[r2SCAN] Ti3Ir2NiInAl2 (Amm2), neutral Al vacancy, 27-atom cell, from the pure elements: E_f = 3.24 eV
[PBEsol] B6P5Sb (Cm), neutral Sb-on-P antisite (site 4 of 5), 48-atom cell, from the pure elements (remark: doubtful: the cell isn't fully relaxed): E_f = 2.24 eV
[PET-OMat-S (machine-learned potential)] Y8P3Se4S (R-3m), neutral phosphorus interstitial (P_i), vs. pure elements, 32 atoms/cell: E_f = 2.34 eV
[HSE06] BaNi4Au8 (I4/mmm), neutral nickel interstitial (Ni_i), vs. pure elements, 26 atoms/cell (remark: doubtful: it includes the strain energy of another functional's geometry): E_f = 2.42 eV
[HSE06] Sc4SbS2 (P21/m), neutral scandium vacancy (V_Sc) (4-fold site), vs. pure elements, 28 atoms/cell (remark: doubtful: it includes the strain energy of another functional's geometry): E_f = 1.42 eV
[PET-OMAD-S (machine-learned potential)] Y6AlTe2 (P-62m), neutral Te interstitial, 27-atom cell, from the pure elements: E_f = -0.14 eV
[PET-OMat-S (machine-learned potential)] CdHg2S3 (I-4m2), neutral Hg-on-S antisite (next to 4 Hg), 30-atom cell, from the pure elements: E_f = 1.63 eV
[r2SCAN+D3(BJ)-ATM] InGa5P6 (Pm), neutral interstitial lithium (Li_i), vs. pure elements, 24 atoms/cell: E_f = 0.69 eV
[r2SCAN] Ca4Zn3In (I4/mmm), neutral calcium-on-indium antisite defect (Ca_In), vs. pure elements, 32 atoms/cell (remark: doubtful): E_f = 1.91 eV
[r2SCAN] SrTaNO2 (I4cm), neutral oxygen vacancy (V_O), vs. pure elements, 40 atoms/cell: E_f = 6.56 eV
[r2SCAN+D3(BJ)-ATM] ordered In0.25Al0.75P0.25As0.75 (P3m1), neutral arsenic vacancy (V_As) (site 2 of 3), vs. pure elements, 32 atoms/cell: E_f = 4.46 eV
[optB88-vdW] Hf2PdAg3 (P4mm), neutral silver vacancy (V_Ag) (next to 4 Ag, 5 Hf and 1 Pd), vs. pure elements, 24 atoms/cell (remark: doubtful: it includes the strain energy of another functional's geometry): E_f = 1.22 eV
[PET-OMat-S (machine-learned potential)] LaY2Fe9 (R-3m), neutral iron vacancy (V_Fe) (site 1 of 3), vs. pure elements, 36 atoms/cell: E_f = 1.99 eV
[r2SCAN] Sn3Ge7Si2 (C2), neutral germanium vacancy (V_Ge) (site 6 of 6), vs. pure elements, 36 atoms/cell: E_f = 2.82 eV
[r2SCAN+D3(BJ)] Hf5ZrN6 (Cm), neutral interstitial carbon (C_i), vs. pure elements, 36 atoms/cell: E_f = 4.73 eV
[optB86b-vdW] In5Al2As7 (I-4m2), neutral arsenic vacancy (V_As) (site 3 of 4), vs. pure elements, 28 atoms/cell (remark: doubtful: it includes the strain energy of another functional's geometry): E_f = 2.54 eV
[HSE06] LaZnHfAs3 (P21/m), neutral zinc interstitial (Zn_i), vs. pure elements, 24 atoms/cell (remark: doubtful: it includes the strain energy of another functional's geometry): E_f = 0.69 eV
[r2SCAN+SOC] Zr2Ta4C5Si (Pm), neutral interstitial nitrogen (N_i), vs. pure elements, 24 atoms/cell: E_f = 0.24 eV
[r2SCAN] YPb2SbO6 (C2/m), neutral yttrium-on-antimony antisite defect (Y_Sb), vs. pure elements, 40 atoms/cell: E_f = -1.28 eV
[PET-OMAD-S (machine-learned potential)] RuCuAl6 (P2/m), neutral Cu-on-Ru antisite, 32-atom cell, from the pure elements: E_f = 1.03 eV
[optB88-vdW] ScZrIrAg (F-43m), neutral silver-on-zirconium antisite defect (Ag_Zr), vs. pure elements, 32 atoms/cell (remark: doubtful: it includes the strain energy of another functional's geometry): E_f = 0.50 eV
[AM05] Ga3Al2N2P3 (Cm), neutral gallium vacancy (V_Ga) (site 2 of 3), vs. pure elements, 30 atoms/cell (remark: doubtful: it includes the strain energy of another functional's geometry): E_f = 4.19 eV
[r2SCAN+SOC] ordered HfTa0.5Nb1.5C3 (P-3m1), neutral tantalum-on-hafnium antisite defect (Ta_Hf), vs. pure elements, 36 atoms/cell (remark: doubtful: it includes the strain energy of another functional's geometry): E_f = 0.96 eV
[r2SCAN] LaAuAs (P3m1), neutral La vacancy, 27-atom cell, from the pure elements: E_f = 3.25 eV
[r2SCAN] Ba2Pd4ZnAs3 (P-4m2), neutral arsenic-on-palladium antisite defect (As_Pd) (site 1 of 3), vs. pure elements, 30 atoms/cell: E_f = 1.34 eV
[r2SCAN] Co2GaGe2 (P-3m1), neutral cobalt vacancy (V_Co), vs. pure elements, 30 atoms/cell: E_f = 0.40 eV
[r2SCAN] Mg6YTi (P4/mmm), neutral titanium-on-yttrium antisite defect (Ti_Y), vs. pure elements, 32 atoms/cell: E_f = 0.90 eV
[HSE06] Ca2Pt4ZnSi3 (P-4m2), neutral platinum vacancy (V_Pt) (site 2 of 3), vs. pure elements, 40 atoms/cell (remark: doubtful: it includes the strain energy of another functional's geometry): E_f = 1.83 eV
[r2SCAN+rVV10] Sn2ZnO3 (Pmn21), neutral oxygen vacancy (V_O) (next to 1 Sn and 2 Zn), vs. pure elements, 24 atoms/cell: E_f = 4.03 eV
[r2SCAN+SOC] Ca3Pd2 (P4/mbm), neutral interstitial boron (B_i), 30-site supercell, μ_Ca at the Ca-rich limit (remark: doubtful: it includes the strain energy of another functional's geometry): E_f = 1.22 eV
[PBEsol] KIn2ClBr2 (I4/mmm), neutral K vacancy, 30-atom cell, from the pure elements: E_f = 2.73 eV
[MACE-MPA-0 (machine-learned potential)] Ta2WGe3Si3 (C2), neutral silicon-on-germanium antisite defect (Si_Ge) (14-fold site), vs. pure elements, 27 atoms/cell: E_f = -0.49 eV